Simulation summary

Calculations on W<sub>4</sub>C<sub>3</sub> (R-3m, No. 166) with r²SCAN yield a cell parameter a of 3.022 Å and a lattice constant c of 29.91 Å.
With PBEsol, we obtain for Cd incorporated on the Pd sublattice (CdPd) (next to 4 Mg and 8 Pd) in Pd<sub>6</sub>CoMg (P4/mmm, No. 123) (1 in 24) a cell parameter a of 3.867 Å, a lattice constant c of 7.722 Å, a mean distance between the dopant and its 12 nearest neighbours of 2.799 Å and a lattice volume change on a per-atom basis of 0.895 %.
Calculations on FeScGe (P4/nmm, No. 129) with r²SCAN yield a cell parameter a of 3.808 Å and a lattice constant c of 6.875 Å.
With r²SCAN, we obtain for Pd incorporated on the Cu sublattice (PdCu) in orthorhombic CuSrO<sub>2</sub> (1 in 8) a cell parameter a of 3.597 Å, a b of 16.24 Å, a lattice constant c of 3.934 Å, a mean distance between the dopant and its 4 nearest neighbours of 2.025 Å and a lattice volume change on a per-atom basis of 0.806 %.
With r²SCAN, we obtain for Ga substituting for Ti in TiSnS4 (I-4) (1 in 5) a cell parameter a of 5.589 Å, a lattice constant c of 10.17 Å, a mean distance between the dopant and its 4 nearest neighbours of 2.278 Å and a lattice volume change on a per-atom basis of -1.472 %.
Calculations on Pb incorporated on the Al sublattice (PbAl) (next to 7 Al, 3 Ir and 1 Ti) in Al<sub>8</sub>Ir<sub>2</sub>Ti (Immm, No. 71) (6.25% Pb) with r²SCAN yield a cell parameter a of 3.992 Å, a b of 7.623 Å, a lattice constant c of 11.43 Å, a mean distance between the dopant and its 11 nearest neighbours of 2.891 Å and a lattice volume change on a per-atom basis of 3.059 %.
With r²SCAN, we obtain for a Sn substitutional on In (site 1 of 4) in In4GaAlSb6 (C2, monoclinic) (12.5% Sn substitution) (remark: doubtful: the cells may differ in a second way, such as a distortion that only some of them made, so their differences needn't come from the stated change) a cell parameter a of 8.109 Å, a b of 24.25 Å, a lattice constant c of 3.252 Å, a mean distance between the dopant and its 6 nearest neighbours of 3.098 Å and a lattice volume change on a per-atom basis of 1.331 %.
Calculations on Au substituting for Zn in CaZn2Ga3 (P6/mmm) (1 in 12) with r²SCAN yield a cell parameter a of 5.574 Å, a lattice constant c of 4.162 Å, a mean distance between the dopant and its 6 nearest neighbours of 2.671 Å and a lattice volume change on a per-atom basis of 0.297 %.
Calculations on Ni incorporated on the Mn sublattice (NiMn) in Rh<sub>2</sub>MnS<sub>4</sub> (I4<sub>1</sub>/amd, No. 141) (1 in 4) with r²SCAN yield a cell parameter a of 6.997 Å, a lattice constant c of 10.05 Å, a mean distance between the dopant and its 4 nearest neighbours of 2.292 Å and a lattice volume change on a per-atom basis of -1.938 %.
Calculations on AlCuAgTi (P4mm, No. 99) with r²SCAN yield a cell parameter a of 2.851 Å, a lattice constant c of 7.400 Å, a density of 6.798 g cm⁻³, a ⟨d<sub>NN</sub>⟩ of 2.645 Å and a shortest interatomic contact of 2.538 Å.
With r²SCAN, we obtain for InY<sub>2</sub>La (I-4m2, No. 119) a cell parameter a of 4.822 Å and a lattice constant c of 10.34 Å.
With r²SCAN+D3(BJ), we obtain for Mo<sub>3</sub>ZrS<sub>8</sub> (P-6m2, No. 187) a cell parameter a of 3.263 Å and a lattice constant c of 24.62 Å.
Calculations on Fe incorporated on the vanadium sublattice (Fe<sub>V</sub>) in corundum-type divanadium trioxide (1 in 16) with r²SCAN yield a cell parameter a of 4.980 Å, a lattice constant c of 13.94 Å, a mean distance between the dopant and its 6 nearest neighbours of 2.082 Å and a lattice volume change on a per-atom basis of -0.263 %.
Calculations on Ga<sub>20</sub>AlCu<sub>3</sub>Ba<sub>6</sub> (C222, No. 21) with r²SCAN yield a cell parameter a of 6.343 Å, a b of 19.06 Å and a lattice constant c of 10.82 Å.
Calculations on Mn incorporated on the Ti sublattice (MnTi) in K2NiF4-type distrontium titanate (1 in 5) with r²SCAN yield a cell parameter a of 3.865 Å, a lattice constant c of 12.57 Å, a mean distance between the dopant and its 6 nearest neighbours of 1.911 Å and a lattice volume change on a per-atom basis of -1.290 %.
With r²SCAN, we obtain for SnZr<sub>5</sub>Sb<sub>2</sub> (C2/c, No. 15) a cell parameter a of 12.57 Å, a b of 11.21 Å and a lattice constant c of 5.675 Å.
Calculations on Au incorporated on the Mg sublattice (AuMg) in CuAg<sub>5</sub>Mg<sub>2</sub> (Pbam, No. 55) (1 in 8) with r²SCAN yield a cell parameter a of 5.768 Å, a b of 11.40 Å, a lattice constant c of 4.066 Å, a mean distance between the dopant and its 12 nearest neighbours of 2.875 Å and a lattice volume change on a per-atom basis of -0.107 %.
Calculations on Bi incorporated on the Se sublattice (BiSe) in yttrium selenide fluoride (YSeF) (P6<sub>3</sub>/mmc, No. 194) (1 in 18) with r²SCAN yield a cell parameter a of 3.981 Å, a lattice constant c of 8.112 Å, a mean distance between the dopant and its 12 nearest neighbours of 3.147 Å and a lattice volume change on a per-atom basis of 1.393 %.
Calculations on Co incorporated on the Mo sublattice (CoMo) in 2H-moly disulfide (P6<sub>3</sub>/mmc, No. 194) (1 in 8) with r²SCAN+rVV10 yield a cell parameter a of 3.179 Å, a lattice constant c of 12.38 Å, a mean distance between the dopant and its 6 nearest neighbours of 2.353 Å and a lattice volume change on a per-atom basis of -0.072 %.
Calculations on NiCuCo<sub>3</sub>Ru<sub>3</sub> (Pmm2, No. 25) with PBEsol yield a cell parameter a of 4.124 Å, a b of 5.107 Å, a lattice constant c of 4.452 Å, a density of 10.67 g cm⁻³, a ⟨d<sub>NN</sub>⟩ of 2.495 Å and an average bond length from Cu to its 12 closest atoms of 2.548 Å.
With r²SCAN, we obtain for Ni substituting for P in Mg2PN3 (Cmc21) (1 in 6) a cell parameter a of 9.736 Å, a b of 5.722 Å, a lattice constant c of 4.707 Å, a mean distance between the dopant and its 4 nearest neighbours of 1.793 Å and a lattice volume change on a per-atom basis of 1.336 %.
With r²SCAN, we obtain for As incorporated on the Sb sublattice (AsSb) in PtCaSb (Pnma, No. 62) (12.5% As) a cell parameter a of 7.374 Å, a b of 4.561 Å, a lattice constant c of 7.857 Å, a mean distance between the dopant and its 4 nearest neighbours of 2.661 Å and a lattice volume change on a per-atom basis of -1.424 %.
Calculations on LaY2Ni4Zn2 (C2/m) with r²SCAN yield a cell parameter a of 9.740 Å, a b of 4.148 Å and a lattice constant c of 8.137 Å.
With r²SCAN, we obtain for ZrCoGe (Pnma) a cell parameter a of 6.543 Å, a b of 3.924 Å, a lattice constant c of 7.171 Å, a density of 8.038 g cm⁻³, a ⟨d<sub>NN</sub>⟩ of 2.502 Å and a shortest interatomic contact of 2.388 Å.
Calculations on Co incorporated on the Ni sublattice (CoNi) in NiLi<sub>2</sub>O<sub>6</sub>I (R3, No. 146) (1 in 4) with r²SCAN yield a cell parameter a of 5.019 Å, a lattice constant c of 13.23 Å, a mean distance between the dopant and its 6 nearest neighbours of 1.969 Å and a lattice volume change on a per-atom basis of 1.610 %.
With r²SCAN, we obtain for Sb incorporated on the Ge sublattice (SbGe) (8-fold site) in Pd<sub>25</sub>Ge<sub>9</sub> (P-3, No. 147) (1 in 9) a cell parameter a of 7.423 Å, a lattice constant c of 10.75 Å, a mean distance between the dopant and its 8 nearest neighbours of 2.636 Å and a lattice volume change on a per-atom basis of 1.441 %.
With PBEsol, we obtain for WCrN<sub>2</sub> (Cm, No. 8) a cell parameter a of 4.909 Å, a b of 2.875 Å and a lattice constant c of 5.509 Å.
Calculations on Ag substituting for Cu (site 1 of 2) in RhCu3 (I4/mmm) (1 in 24) with r²SCAN yield a cell parameter a of 3.732 Å, a lattice constant c of 7.080 Å, a mean distance between the dopant and its 12 nearest neighbours of 2.647 Å and a lattice volume change on a per-atom basis of 1.484 %.
Calculations on ZnTiN2 (I-42d) with HSE06 yield a cell parameter a of 4.587 Å and a lattice constant c of 9.112 Å.
With r²SCAN, we obtain for Cu incorporated on the Ca sublattice (CuCa) in ilmenite-type calcium metastannate (1 in 8) a cell parameter a of 5.476 Å, a lattice constant c of 15.18 Å, a mean distance between the dopant and its 6 nearest neighbours of 2.265 Å and a lattice volume change on a per-atom basis of -1.744 %.
Calculations on Ni substituting for Pd (4-fold site) in La2Pd3CuAl4 (P-4m2) (1 in 12) with r²SCAN yield a cell parameter a of 4.389 Å, a lattice constant c of 10.07 Å, a mean distance between the dopant and its 4 nearest neighbours of 2.401 Å and a lattice volume change on a per-atom basis of -0.675 %.
With PBEsol, we obtain for Co<sub>5</sub>ZrHf<sub>4</sub> (P4/mmm, No. 123) a cell parameter a of 3.119 Å, a lattice constant c of 15.64 Å, a density of 12.00 g cm⁻³, a ⟨d<sub>NN</sub>⟩ of 2.694 Å and a shortest interatomic contact of 2.681 Å.